DFT results

[PBEsol] TiAgZnAl (space group F-43m) (remark: without LO-TO splitting): highest zone-center phonon = 236 cm⁻¹
[rVV10] Sn2Hf3SSe9 (space group P3m1): bulk modulus = 35 GPa
[r2SCAN-L] Zn3Al (space group R-3m), (0001)-plane biaxial strain: +1.5%: volume = 15 Å³ per atom
[r2SCAN] Sc2InGaN4 (space group Cmmm): lattice constant a = 6.336 Å, lattice constant b = 9.087 Å, lattice constant c = 3.150 Å, density = 6.053 g/cm³, mean distance to the nearest neighbour = 2.201 Å, shortest distance from Sc to its first shell of neighbours = 2.234 Å